First-principles data

TaNbPd4 (Cmmm), -2% biaxial strain in the (001) plane by PBEsol → average DOS within approximately ±0.2 eV of the Fermi level 0.583 states/eV per atom, strain energy per atom 19.44 meV per atom, half-trace of the in-plane stress tensor (compression negative) -10.59 GPa
LuIn2 (P6/mmm) by LDA (VWN) → average DOS within approximately ±0.2 eV of the Fermi level 0.397 states/eV per atom, mean carrier speed at the Fermi energy 6.446 10⁵ m/s
ordered Zn4Al0.5Ga0.5 (C2/m), (001) biaxial strain, ε∥ = -1.5%, ε⊥ = 0 by r2SCAN+D4 → average DOS within approximately ±0.2 eV of the Fermi level 0.269 states/eV per atom, half-trace of the in-plane stress tensor (compression negative) -3.259 GPa
HfVMo2N2 (Amm2), keeping the TiVMo2N2 lattice by LDA → average DOS within approximately ±0.2 eV of the Fermi level 0.592 states/eV per atom
NiAg8 (I4/mmm) by SG4 → average DOS within approximately ±0.2 eV of the Fermi level 0.330 states/eV per atom
Rb2MnBr4 (I4/mmm), keeping the Rb2MnCl4 lattice by LDA → average DOS within approximately ±0.2 eV of the Fermi level 0.131 states/eV per atom, spin polarization near the Fermi level -42.87 %, largest local spin magnetic moment μ_spin 3.962 μ_B
CaFe2C2 (I4/mmm), under 4 GPa pressure by PBEsol → average DOS within approximately ±0.2 eV of the Fermi level 0.558 states/eV per atom
Ba4Pt (Pm-3m) by r²SCAN → average DOS within approximately ±0.2 eV of the Fermi level 0.749 states/eV per atom
AgAu (R-3m) by MS-B86bl → average DOS within approximately ±0.2 eV of the Fermi level 0.272 states/eV per atom, mean carrier speed at the Fermi energy 13.46 10⁵ m/s
TaRu4Al3 (P4/mmm) by OFR2 → average DOS within approximately ±0.2 eV of the Fermi level 0.522 states/eV per atom
Pd2Te3 (R-3m) by r2SCAN+rVV10 → average DOS within approximately ±0.2 eV of the Fermi level 0.494 states/eV per atom, shear modulus (VRH average) 26.64 GPa, modulus of elasticity (Hill average) 71.82 GPa, c11 118.0 GPa, c12 62.36 GPa, c13 65.87 GPa
cubic Laves phase YCo2 by vdW-DF2 → average DOS within approximately ±0.2 eV of the Fermi level 1.166 states/eV per atom, spin polarization near the Fermi level -68.02 %, largest local spin magnetic moment μ_spin 1.115 μ_B
TaTiMoPd (P4mm) by HSE06 → average DOS within approximately ±0.2 eV of the Fermi level 0.486 states/eV per atom, mean carrier speed at the Fermi energy 5.064 10⁵ m/s
Ti4Si3O (Cmmm) by BLYP → average DOS within approximately ±0.2 eV of the Fermi level 0.683 states/eV per atom
V6GeGa (Pm-3), under 6 GPa pressure by r²SCAN → average DOS within approximately ±0.2 eV of the Fermi level 1.192 states/eV per atom, spin polarization near the Fermi level -25.89 %, largest local spin magnetic moment μ_spin 0.319 μ_B
Cd5Li4 (I4/mmm), keeping the Au5Li4 lattice by r²SCAN (remark: doubtful) → average DOS within approximately ±0.2 eV of the Fermi level 0.270 states/eV per atom
Co5CuAl4 (P4/mmm), under 10 GPa pressure by PBEsol → average DOS within approximately ±0.2 eV of the Fermi level 0.657 states/eV per atom, spin polarization near the Fermi level -30.33 %, largest local spin magnetic moment μ_spin 0.295 μ_B
NbCd3 (Pm-3m) by LDA → average DOS within approximately ±0.2 eV of the Fermi level 0.441 states/eV per atom, mean carrier speed at the Fermi energy 4.633 10⁵ m/s
CoPdNi2Si4 (Pm), +3% (001) biaxial strain by PBEsol → average DOS within approximately ±0.2 eV of the Fermi level 0.287 states/eV per atom, strain energy per atom 19.15 meV per atom, half-trace of the in-plane stress tensor (compression negative) 8.079 GPa
Cr3Pt5 (P4/mmm) by r²SCAN → average DOS within approximately ±0.2 eV of the Fermi level 0.921 states/eV per atom, spin polarization near the Fermi level 59.85 %, shear modulus (VRH average) 83.03 GPa, modulus of elasticity (Hill average) 219.3 GPa, c11 312.0 GPa, c12 133.3 GPa
A15 Cr3Rh, +4.5% [110]/[001] shear strain by vdW-DF3-opt2 → average DOS within approximately ±0.2 eV of the Fermi level 1.638 states/eV per atom
TiMn2 (Fd-3m), parallel spins by SCAN+rVV10 → average DOS within approximately ±0.2 eV of the Fermi level 0.726 states/eV per atom, spin polarization near the Fermi level 20.49 %, largest local spin magnetic moment μ_spin 1.039 μ_B
Sc2C (P-3m1) by optB88-vdW → average DOS within approximately ±0.2 eV of the Fermi level 0.930 states/eV per atom, mean carrier speed at the Fermi energy 1.981 10⁵ m/s
Co2SbO6 (P-31m) by r²SCAN → average DOS within approximately ±0.2 eV of the Fermi level 0.469 states/eV per atom, spin polarization near the Fermi level -95.77 %, largest local spin magnetic moment μ_spin 0.301 μ_B